First-principles data

- clean W(110), reaction HfCl4 → HfCl3* + Cl* at a full inhibitor layer of imidazole (bound by imidazole → C3H3N2* + ½ H2; 6.1 per nm²), less one molecule per cell,, at a gas pressure of 10 Pa, in a 1.48 nm² simulation cell: transition-state theory on rev-vdW-DF2//r2SCAN+rVV10 (remark: not checked against measurements; an unconfirmed saddle; the inhibitors move aside, over an unknown barrier; with estimated vibrations) Arrhenius activation energy of the reaction from the adsorbed state (250 °C) 0.23 eV, log10 of the rate constant of the reaction from the adsorbed state in s⁻¹ (250 °C) 10.9, log10 of the reverse rate constant in s⁻¹ (250 °C) 9.8, log10 of the forward rate per site in s⁻¹, ignoring the reverse reaction (250 °C) 4.1
- non-crystalline Al2O3 with 7.2 surface OH groups per square nanometer, reaction [C8H18O3P]* + Mo(CO)6 → [C8H18O3P]Mo(CO)5* + CO at a full inhibitor layer of octylphosphonic acid (bound by OctPO3H2 → OctPO3H2*; 4.5 per nm²), less one molecule per cell,, at a gas pressure of 10 Pa, in a 1.11 nm² simulation cell: transition-state theory on rev-vdW-DF2//r2SCAN+rVV10 (remark: not checked against measurements; one patch of a glass that a learned potential made; the reference layer relaxed to a lower form; the slab has a lower form; with estimated vibrations) Arrhenius activation energy of the reaction from the adsorbed state (250 °C) 1.95 eV, log10 of the rate constant of the reaction from the adsorbed state in s⁻¹ (250 °C) -6.5, log10 of the reverse rate constant in s⁻¹ (250 °C) 11.6, log10 of the reaction probability per collision (250 °C) -19.1
- bare Ru(0001), reaction Ru(tmm)(CO)3 → Ru(tmm)(CO)2* + CO* (Ru(tmm)(CO)3 = tricarbonyl(trimethylenemethane)ruthenium) at a full inhibitor layer of butyl(dimethylamino)dimethylsilane (bound by SiMe2(nBu)(NMe2) → SiC8H20N* + ½ H2; 1.9 per nm²), 1.57 nm² cell, gas at 10 Pa: transition-state theory on optB88-vdW//r2SCAN+rVV10 (remark: not checked against measurements; from a constrained structure, not a true saddle; the inhibitors move aside, over an unknown barrier; the rate leaves out the wait in a deeper state, so may be far too fast; the top may be a constrained point on the way into the layer; with estimated vibrations) Arrhenius activation energy of the reaction from the adsorbed state (250 °C) 0.31 eV, log10 of the rate constant of the reaction from the adsorbed state in s⁻¹ (250 °C) 9.1, log10 of the reverse rate constant in s⁻¹ (250 °C) -13.6, log10 of the reaction probability per collision (250 °C) -3.4
- clean Cu(111), reaction HfCl4 → HfCl3* + Cl* at a full inhibitor layer of 1,3-diisopropylimidazol-2-ylidene (bound by IiPr → IiPr*; 1.3 per nm²), less one molecule per cell,, at a gas pressure of 10 Pa, in a 1.48 nm² simulation cell: transition-state theory on r2SCAN+rVV10 (remark: not checked against measurements; with estimated vibrations) Arrhenius activation energy of the reaction from the adsorbed state (250 °C) 0.24 eV, log10 of the prefactor of the reaction from the adsorbed state in s⁻¹ (250 °C) 13.1, log10 of the rate constant of the reaction from the adsorbed state in s⁻¹ (250 °C) 10.8, log10 of the reverse rate constant in s⁻¹ (250 °C) 11.2, log10 of the forward rate per site in s⁻¹, ignoring the reverse reaction (250 °C) 4.1
- non-crystalline SiO2 with 4.1 surface OH groups per square nanometer, reaction O-H* + Mn(iPr-amd)2 → O-Mn(iPr-amd)* + HiPr-amd (Mn(iPr-amd)2 = bis(N,N'-diisopropylacetamidinato)manganese) at a full inhibitor layer of (dimethylamino)trimethylsilane (bound by SiMe3(NMe2) + H* → SiC3H9* + C2H7N; 2.8 per nm²), at a gas pressure of 10 Pa, in a 1.45 nm² simulation cell: transition-state theory on rev-vdW-DF2//r2SCAN+rVV10 (remark: not checked against measurements; a higher saddle may lie on the way; one patch of a glass that a learned potential made; the slab has a lower form; with estimated vibrations) Arrhenius activation energy of the reaction from the adsorbed state (250 °C) 3.33 eV, log10 of the rate constant of the reaction from the adsorbed state in s⁻¹ (250 °C) -22.8, log10 of the reverse rate constant in s⁻¹ (250 °C) 0.3, log10 of the reaction probability per collision (250 °C) -36.5
- amorphous HfO2 with 6.7 OH per nm², reaction O-H* + Hf(NO3)4 → O-Hf(NO3)3* + HNO3 at a full inhibitor layer of acetic acid (bound by AcOH + OH* → C2H3O2* + H2O; 6.7 per nm²), less one molecule per cell,, 1.19 nm² cell, gas at 10 Pa: transition-state theory on ωB97M-V//r2SCAN+rVV10 (remark: not checked against measurements; a surface atom is drawn up, over an unknown barrier; from a constrained structure, not a true saddle; one patch of a glass that a learned potential made; with estimated vibrations) Arrhenius activation energy of the reaction from the adsorbed state (250 °C) 1.17 eV, log10 of the rate constant of the reaction from the adsorbed state in s⁻¹ (250 °C) 1.8, log10 of the reverse rate constant in s⁻¹ (250 °C) 9.0, log10 of the reaction probability per collision (250 °C) -3.3
- clean TiN(100) surface, reaction C2H3O2* + H2 → AcOH + H* at a full inhibitor layer of acetic acid (bound by AcOH → C2H3O2* + ½ H2; 5.6 per nm²), at a gas pressure of 10 Pa, in a 1.78 nm² simulation cell: transition-state theory on r2SCAN+rVV10 (remark: this method missed its lab check on layers' densities and losses; a lower path may exist; the saddle may be that of another motion; the top comes before the co-reactant splits) Arrhenius activation energy of the reaction from the adsorbed state (250 °C) 1.23 eV, log10 of the prefactor of the reaction from the adsorbed state in s⁻¹ (250 °C) 11.9, log10 of the rate constant of the reaction from the adsorbed state in s⁻¹ (250 °C) 0.0, log10 of the reverse rate constant in s⁻¹ (250 °C) 12.7, log10 of the reaction probability per collision (250 °C) -25.7
- clean Mo(110), reaction [C6H13S]* + MoCl5 → Cl* + [C6H13S]MoCl4* at a full inhibitor layer of hexanethiol (bound by HexSH → C6H13S* + ½ H2; 5.9 per nm²), at a gas pressure of 10 Pa, in a 1.54 nm² simulation cell: transition-state theory on r2SCAN+rVV10 (remark: not checked against measurements; each molecule is taken to wait as the bound ion; from a constrained structure, not a true saddle; the adsorbed precursor is ionized, so this holds only at about one per cell; the top may be a constrained point on the way into the layer; with estimated vibrations) Arrhenius activation energy of the reaction from the adsorbed state (400 °C) 2.19 eV, log10 of the prefactor of the reaction from the adsorbed state in s⁻¹ (400 °C) 12.2, log10 of the rate constant of the reaction from the adsorbed state in s⁻¹ (400 °C) -4.2, log10 of the forward rate per site in s⁻¹, ignoring the reverse reaction (400 °C) -7.1
- a-Si3N4 with 4.3 NH2/nm² and 4.3 NH/nm², reaction N-H* + Hf(NMe2)4 → N-Hf(NMe2)3* + HNMe2 (Hf(NMe2)4 = tetrakis(dimethylamido)hafnium) at a full inhibitor layer of pinacolborane (bound by HBpin + H* → BC6H12O2* + H2; 1.7 per nm²), at a gas pressure of 10 Pa, in a 1.16 nm² simulation cell: transition-state theory on rev-vdW-DF2//r2SCAN+rVV10 (remark: not checked against measurements; its edge-sharing tetrahedra may be unusually reactive; one patch of a glass that a learned potential made; the slab has a lower form; with estimated vibrations) Arrhenius activation energy of the reaction from the adsorbed state (250 °C) 1.61 eV, log10 of the rate constant of the reaction from the adsorbed state in s⁻¹ (250 °C) -8.5, log10 of the reverse rate constant in s⁻¹ (250 °C) 10.9, log10 of the reaction probability per collision (250 °C) -21.5
- Si(100)-2×1 fully covered by H–Si–Si–NH2 dimers with the same orientation along the row, reaction N-H* + Hf(NEtMe)4 → N-Hf(NEtMe)3* + HNEtMe (Hf(NEtMe)4 = tetrakis(ethylmethylamido)hafnium), at a gas pressure of 10 Pa, in a 1.18 nm² simulation cell: transition-state theory on HSE06-D3(BJ)//r2SCAN+rVV10 (remark: r2SCAN+rVV10 missed its lab check on sticking probabilities; crowded by its periodic images) Arrhenius activation energy of the reaction from the adsorbed state (250 °C) 0.22 eV, log10 of the rate constant of the reaction from the adsorbed state in s⁻¹ (250 °C) 10.0, log10 of the reverse rate constant in s⁻¹ (250 °C) 8.6, log10 of the reaction probability per collision (250 °C) -2.1
- bare Co(0001), reaction Ru(tmm)(CO)3 → C7H5O3Ru* + H* (by C-H scission; Ru(tmm)(CO)3 = tricarbonyl(trimethylenemethane)ruthenium) at a full inhibitor layer of butanal (bound by butanal → C4H7O* + ½ H2; 6.1 per nm²), less one molecule per cell,, 1.47 nm² cell, gas at 10 Pa: transition-state theory on rev-vdW-DF2//r2SCAN+rVV10 (remark: not checked against measurements; an unconfirmed saddle; the inhibitors move aside, over an unknown barrier; the reference layer relaxed to a lower form; the top may be a constrained point on the way into the layer; with estimated vibrations) Arrhenius activation energy of the reaction from the adsorbed state (250 °C) 1.84 eV, log10 of the rate constant of the reaction from the adsorbed state in s⁻¹ (250 °C) -5.5, log10 of the reverse rate constant in s⁻¹ (250 °C) 8.7, log10 of the reaction probability per collision (250 °C) -21.0
- OH-terminated wz-CoO(0001), 5.7 bridge-bonded OH per nm², a model for cobalt's native oxide, reaction O-H* + MoO2Cl2 → O-MoO2Cl* + HCl at a full inhibitor layer of aniline (bound by aniline + OH* → C6H6N* + H2O; 3.6 per nm²), at a gas pressure of 10 Pa, in a 1.40 nm² simulation cell: transition-state theory on r2SCAN+rVV10 (remark: not checked against measurements; with estimated vibrations) Arrhenius activation energy of the reaction from the adsorbed state (400 °C) 0.76 eV, log10 of the prefactor of the reaction from the adsorbed state in s⁻¹ (400 °C) 13.2, log10 of the rate constant of the reaction from the adsorbed state in s⁻¹ (400 °C) 7.5, log10 of the reverse rate constant in s⁻¹ (400 °C) 9.9, Arrhenius activation energy of desorption of the gaseous product (400 °C) 0.43 eV, log10 of the prefactor of desorption of the gaseous product in s⁻¹ (400 °C) 15.6